Computed values

With GAM, we obtain for the (010) surface of HgIn2PbCl4 (space group C2/m) (10.8 Å film) an EA of 3.21 eV.
Calculations on trigonal CaMg2PBi (11-20) (space group P3m1) (film 8.9 angstroms in thickness) with PBEsol yield an EA of 3.41 eV.
With r2SCAN, we obtain for the (11-20) surface of TlCrOsO6 (space group P312) (10.2 Å film) an EA of 5.99 eV.
With WC, we obtain for double perovskite ScSr2SbO6 (010) (space group P21/c) (film 11.4 angstroms in thickness) an EA of 3.38 eV.
Calculations on trigonal barium metatantalate (11-20) (space group P-31m) (film 5.3 angstroms in thickness) with BLYP yield an EA of 1.52 eV.
Calculations on monoclinic cadmium metagermanate (001) (space group C2/c) (film 5.3 angstroms in thickness) with PBEsol yield an EA of 4.80 eV.
Calculations on trigonal Bi2Zn2Ba (10-11) (space group P-3m1) (film 7.2 angstroms in thickness) with PBEsol yield an EA of 3.65 eV.
Calculations on monoclinic ordered AgIn0.5Ga0.5SeTe (100) (space group C2) (film 6.2 angstroms in thickness) with HSE06 (remark: doubtful: the cells may differ in a second way, such as a distortion that only some of them made, so their differences needn't come from the stated change) yield an EA of 4.21 eV.
Calculations on orthorhombic ordered Mg0.5Hg0.5S (010) (space group Pmc21) (film 14.0 angstroms in thickness) with HSE06 yield an EA of 4.39 eV.
With HISS, we obtain for cubic AlCo2Ta (110) (space group Fm-3m) (film 4.2 angstroms in thickness) (remark: doubtful) an EA of 4.75 eV.
Calculations on monoclinic YSeO3F (010) (space group P21/m) (film 10.5 angstroms in thickness) with rev-vdW-DF2 yield an EA of 2.87 eV.
With LDA, we obtain for hexagonal diamond elemental silicon (10-11) (H-capped slab of thickness 13.2 Å) an EA of 4.01 eV.
With PBEsol, we obtain for cubic AuSr2Sb (110) (space group Fm-3m) (film 11.0 angstroms in thickness) an EA of 2.85 eV.
Calculations on a sheet of titanium(II) chloride with PBEsol yield an EA of 3.20 eV.
Calculations on the (11-20) surface of CuZnAs (space group P63mc) (8.2 Å film) with r2SCAN yield an EA of 4.23 eV.
Calculations on the (100) surface of Ba2HfS2Se2 (space group I4/mmm) (7.4 Å film) with PBEsol yield an EA of 3.42 eV.
With HSE12s, we obtain for the (110) surface of ZnSnBi2 (space group I-42d) (9.1 Å film) an EA of 4.23 eV.
Calculations on orthorhombic Bi2MgSr2 (110) (space group Cmc21) (film 4.7 angstroms in thickness) with HSE06 yield an EA of 2.61 eV.
With PBEsol, we obtain for orthorhombic MgHN (110) (space group Ama2) (film 5.3 angstroms in thickness) an EA of 2.72 eV.
With LDA, we obtain for the (11-20) surface of CuH (space group P63mc) (8.5 Å film) an EA of 4.08 eV.
Calculations on orthorhombic VCdO3 (100) (space group Pnma) (film 7.1 angstroms in thickness) with r2SCAN+D3(BJ) yield an EA of 3.50 eV.
With PBEsol, we obtain for tetragonal AlNaSe2 (110) (space group I-42d) (film 4.7 angstroms in thickness) an EA of 2.84 eV.
Calculations on the (001) surface of ScPdP (space group Pnma) (3.7 Å film) with TASK yield an EA of 3.06 eV.
Calculations on orthorhombic disilver sulfide (001) (space group P212121) (film 10.6 angstroms in thickness) with HISS yield an EA of 5.15 eV. When Ag2S (P21/c) is measured, the electron affinity is 3.66 eV.